Calculated properties

Mn2CrSrF8 (100) surface (Cmmm, #65), 10.5 Å thick
functional: hybrid DFT (HSE06)
remark: not the ground state
max. atomic spin moment ms: 4.479 Bohr magnetons

Ag2Sr3 (R-3, #148), Ba(Sr) defect (14-fold site), dopant: Ba, 11.1%
functional: DFT (r2SCAN)
a: 10.01 angstrom
c lattice constant: 18.72 angstrom
average bond length at the dopant site (14 nearest neighbors): 3.754 angstrom
change in average atomic volume: 0.918 %